r²SCAN+SOC predicts that neutral iridium on the arsenic site in hexagonal SrIr6SiAs3 in P-6m2 (33-atom simulation cell, with respect to the elemental phases) (remark: doubtful: it includes the strain energy of another functional's geometry) has an E_f of 2.02 eV.
GGA-PBEsol gives a neutral oxygen self-interstitial in monoclinic Sr2FeAs2O6 in C2/m (33-atom simulation cell, with respect to the elemental phases) an E_f of -1.68 eV.
SCAN+rVV10 predicts that a neutral tin vacancy (site 5 of 5) in orthorhombic CdSn7O8 in Amm2 (32-atom simulation cell, with respect to the elemental phases) (remark: doubtful: it includes the strain energy of another functional's geometry) has an E_f of 3.68 eV.
r²SCAN+D3(BJ) predicts that a neutral hafnium self-interstitial in trigonal Hf2Sn2S3Se5 in P3m1 (36-atom simulation cell, with respect to the elemental phases) has an E_f of -2.54 eV.
OFR2 predicts that a neutral tellurium self-interstitial in monoclinic CuHgInTe3 in Cm (36-atom simulation cell, with respect to the elemental phases) (remark: doubtful: it includes the strain energy of another functional's geometry) has an E_f of 1.53 eV.
AM05 predicts that a neutral rhodium vacancy in cubic TiRhCo4 in F-43m (24-atom simulation cell, with respect to the elemental phases) (remark: doubtful: it includes the strain energy of another functional's geometry) has an E_f of 3.06 eV.
GGA-PBEsol gives a neutral calcium vacancy in hexagonal CaHf3N4 in P63/mmc (48-atom simulation cell, with respect to the elemental phases) an E_f of 2.40 eV.
r²SCAN predicts that a neutral Te vacancy in a sheet of GeTe (36-atom cell, Ge-rich) has an E_f of 2.00 eV.
GGA-PBEsol predicts that a neutral silver vacancy (next to 9 Ag and 3 Se) in hexagonal Ag5Se in P-62m (36-atom supercell, Ag-rich conditions) (remark: doubtful) has an E_f of 0.27 eV.
GGA-PBEsol predicts that neutral antimony on the indium site in orthorhombic In2Ga4AlSb7 in Imm2 (28-atom simulation cell, with respect to the elemental phases) has an E_f of 1.36 eV.
r²SCAN gives neutral titanium on the magnesium site in tetragonal Mg2TiSn in P4/mmm (32-atom simulation cell, with respect to the elemental phases) an E_f of -0.06 eV.
r²SCAN+D3(BJ)+SOC predicts that a neutral Zn-on-Cd antisite (site 1 of 3) in Cd3HgZnS5 in P1 (30-atom cell, from the pure elements) (remark: doubtful: it includes the strain energy of another functional's geometry) has an E_f of -0.17 eV.
LDA predicts that neutral antimony on the nitrogen site in trigonal Ga4NP2Sb in P3m1 (32-atom simulation cell, with respect to the elemental phases) (remark: doubtful: it includes the strain energy of another functional's geometry) has an E_f of -0.98 eV.
r²SCAN gives a neutral Cu vacancy in Cu6BiO8 in Fm-3m (30-atom cell, from the pure elements) an E_f of 1.41 eV.
r²SCAN predicts that a neutral copper vacancy in rhombohedral CaCuZnAl in R3m (32-atom simulation cell, with respect to the elemental phases) has an E_f of 0.89 eV.
SOGGA predicts that a neutral barium vacancy in tetragonal BaZnGa2Al in I-4m2 (25-atom simulation cell, with respect to the elemental phases) (remark: doubtful: it includes the strain energy of another functional's geometry) has an E_f of 3.76 eV.
GGA-PBEsol gives a neutral lithium vacancy in tetragonal LiSrP in P4/nmm (24-atom simulation cell, with respect to the elemental phases) (remark: doubtful: it includes the strain energy of another functional's geometry) an E_f of 1.82 eV.
r²SCAN+D3(BJ)-ATM gives a neutral tantalum vacancy in monoclinic trilithium tantalate in C2/m (48-atom simulation cell, with respect to the elemental phases) an E_f of 17.20 eV.
GGA-PBEsol gives a neutral scandium vacancy in tetragonal ScRhPt2 in P4/mmm (32-atom simulation cell, with respect to the elemental phases) an E_f of 5.30 eV.
optB86b-vdW predicts that a neutral aluminum vacancy in rhombohedral Hf2RhAl3 in R-3m (24-atom simulation cell, with respect to the elemental phases) (remark: doubtful: it includes the strain energy of another functional's geometry) has an E_f of 2.57 eV.
r²SCAN+rVV10 predicts that neutral molybdenum on the aluminum site (next to 3 Al, 12 Co and 1 Mo) in trigonal NbMoCo8Al2 in P3m1 (36-atom simulation cell, with respect to the elemental phases) (remark: doubtful: it includes the strain energy of another functional's geometry) has an E_f of 0.52 eV.
SevenNet-0 (machine-learned potential) gives a neutral As vacancy (site 2 of 2) in CuPbAsS3 in Pmn21 (24-atom cell, from the pure elements) an E_f of 1.33 eV.
r²SCAN+D3(BJ)-ATM predicts that a neutral aluminum vacancy (10-fold site) in orthorhombic SrAl in Cmcm (32-atom supercell, Al-rich conditions) has an E_f of 1.23 eV.
GGA-PBEsol gives a neutral germanium vacancy (next to 2 Au and 1 Ge) in monoclinic Ba3Au2Ge4 in C2/m (27-atom simulation cell, with respect to the elemental phases) an E_f of 1.73 eV.